wurtzite indium mononitride (#186), Mg atom occupying an In lattice site (MgIn), 1 in 18 by GGA-PBEsol => substitution energy -0.10 eV
PdBeF6 (#148), Cu atom occupying a Pd lattice site (CuPd), 1 in 4 by LAK (remark: doubtful: it includes the strain energy of another functional's geometry) => substitution energy 1.15 eV
alpha-trisilicon tetranitride, Ce atom occupying a Si lattice site (CeSi) (site 1 of 2), 1 in 12 by GGA-PBEsol => substitution energy 2.74 eV
MgSnN2 (P-6m2), C substituting for N (next to 3 Mg and 2 Sn), 1 in 16 by PET-OMat-S (machine-learned potential) => substitution energy 3.62 eV
ordered Sb2S0.5Te2.5 (#1), Br atom occupying a Te lattice site (BrTe) (site 3 of 5), 1 in 15 by PBE+D3(BJ) (remark: doubtful) => substitution energy -0.27 eV
ordered Ge0.2Si0.8 (#8), P atom occupying a Si lattice site (PSi) (site 6 of 8), 1 in 24 by DFT-LDA (remark: doubtful: it includes the strain energy of another functional's geometry) => substitution energy 0.22 eV
KCoO2 (Cmme), Sn substituting for Co, 1 in 8 by r²SCAN (remark: doubtful: it includes the strain energy of another functional's geometry) => substitution energy -0.20 eV
fcc copper, Mn on a lattice site (MnCu), 1 in 27 by GGA-PBE (remark: doubtful: it includes the strain energy of another functional's geometry) => substitution energy 0.37 eV
cadmium monosulfide (#186), Se atom occupying a S lattice site (SeS) (site 2 of 4), 1 in 24 by rev-vdW-DF2 (remark: doubtful: it includes the strain energy of another functional's geometry) => substitution energy 0.34 eV
Hf2CSn MAX phase (P63/mmc), O substituting for C, 1 in 8 by MACE-MPA-0 (machine-learned potential) => substitution energy -2.32 eV
Ge2Si5 (#44), P atom occupying a Ge lattice site (PGe) (site 4 of 4), 1 in 8 by DFT-LDA (remark: doubtful: it includes the strain energy of another functional's geometry) => substitution energy 0.15 eV
rock-salt HfN (Fm-3m), C substituting for N, 1 in 16 by GGA-PBEsol => substitution energy 1.40 eV